First-principles data

crystal	symmetry	system	functional	remark	result
wurtzite ZnO	P63mc	Tc on Zn's site, net spin 2 μB at charge +3 and 1 μB at charge +2	DD-r2SCAN	the spin is unsure	(2+/3+) charge transition level above the VBM 1.74 eV; (2+/3+) charge transition level below the CBM 1.61 eV
beta-Ga2O3	-	carbon–germanium defect pair (C_O–Ge_Ga), in its lowest form at each charge	DD-r2SCAN	not checked against measurements	(0/+) charge transition level above the VBM 3.54 eV; pressure coefficient of ε(+1/0) − EV -3 meV/GPa; pressure coefficient of EC − ε(+1/0) 48 meV/GPa
bixbyite In2O3	Ia-3	Hf on In's site next to a vacancy of O, on the In site with 6 O neighbours at a mean 2.19 Å, net spin 1 μB at charge +2 and 0 μB at charge +1	HISS	the pair isn't bound at some charges; this method missed its lab check	(+/2+) charge transition level above the VBM 3.00 eV; (+/2+) charge transition level below the CBM 0.55 eV
α-quartz SiO2	P3221	Mg on Si's site next to P on Si's site, in its lowest form at each charge	DD-r2SCAN	its two charges lie on unlike sites or axes; not checked against measurements	(−/0) charge transition level above the VBM 4.03 eV; pressure coefficient of ε(0/-1) − EV 0 meV/GPa; pressure coefficient of EC − ε(0/-1) 129 meV/GPa
rock-salt MgO	-	nitrogen–scandium defect pair (N_O–Sc_Mg), in its lowest form at each charge	HSE	not checked against measurements	(0/+) charge transition level above the VBM 1.51 eV; pressure coefficient of ε(+1/0) − EV -4 meV/GPa; pressure coefficient of EC − ε(+1/0) 68 meV/GPa
4H-SiC	-	phosphorus–vacancy defect pair (P_Si–v_C), on the hexagonal site of Si and the quasi-cubic site of C, net spin 0 μB at charge +3 and 1 μB at charge +2, in a metastable form at charge +2	HISS	the pair isn't bound at some charges; this method missed its lab check	(2+/3+) charge transition level above the VBM 0.97 eV; (2+/3+) charge transition level below the CBM 2.71 eV
tetragonal BaTiO3	P4mm, No. 99	bromine at the oxygen position (Br_O), on the 1b site with 2 Ti neighbours at a mean 2.05 Å	HSE	the perfect host is probably unstable at 0 K; the host's gap is unsure; this method missed its lab check	(0/+) charge transition level above the VBM 3.20 eV; (0/+) charge transition level below the CBM 0.15 eV
Al2SbAs	P-4m2	Ni on Al's site, an ordered alloy	r2SCAN+rVV10 with HSE06 band edges	spin-orbit coupling matters here, and is left out; less sure for a partly filled d or f shell; this method missed its lab check	(0/+) charge transition level above the VBM 0.15 eV; (0/+) charge transition level below the CBM 1.18 eV; (−/0) charge transition level above the VBM 0.56 eV; (−/0) charge transition level below the CBM 0.78 eV